DFT results

At the ωB97X-D3(BJ) level, the reactant complex of the gas-phase ligand exchange Pt(MeCp)(CH3)3 + AlH3 → PtH(MeCp)(CH3)2 + AlH2(CH3) (singlet) shows a Pt-C distance (bond that the reaction breaks) of 2.03 Å, a Pt-C Mayer bond order (bond that the reaction breaks) of 0.99, a Al-H distance (bond that the reaction breaks) of 1.69 Å, a Al-H Mayer bond order (bond that the reaction breaks) of 0.47, a Pt-H distance (bond that the reaction forms) of 1.72 Å and a Pt-H Mayer bond order (bond that the reaction forms) of 0.44. According to ωB97X-D3(BJ), the reactant complex of the gas-phase ligand exchange Pt(MeCp)(CH3)3 + Al(CH3)3 → Pt(CH3)4 + Al(MeCp)(CH3)2 (spin-zero state) has a Pt-C distance (bond that the reaction breaks) of 2.29 Å, a Pt-C Mayer bond order (bond that the reaction breaks) of 1.52, a Al-C distance (bond that the reaction breaks) of 1.97 Å, a Al-C Mayer bond order (bond that the reaction breaks) of 1.08, a Pt-C distance (bond that the reaction forms) of 4.04 Å and a Pt-C Mayer bond order (bond that the reaction forms) of 0.00. According to ωB97X-D3(BJ), the gas-phase protolysis Pt(CH3)2(cod) + HCOOH → Pt(HCOO)(CH3)(cod) + CH4 (cod: 1,5-cyclooctadiene) has a Pt-C distance (reacting bond in the first reactant) of 2.06 Å, a Pt-C Mayer bond order (reacting bond in the first reactant) of 0.93, a Hirshfeld charge on the Pt in the first reactant of 0.36 e, a H-O distance (reacting bond in the second reactant) of 0.97 Å and a H-O Mayer bond order (reacting bond in the second reactant) of 0.95. According to ωB97X-D3(BJ), the gas-phase ligand exchange Pt(CH3)3Cp + SiH2Cl2 → Pt(CH3)2CpCl + SiH2ClCH3 has a Pt-C distance (reacting bond in the first reactant) of 2.05 Å, a Pt-C Mayer bond order (reacting bond in the first reactant) of 0.94, a Hirshfeld charge on the Pt in the first reactant of 0.49 e, a Si-Cl distance (reacting bond in the second reactant) of 2.04 Å, a Si-Cl Mayer bond order (reacting bond in the second reactant) of 1.18 and a Hirshfeld charge on the Si in the second reactant of 0.35 e.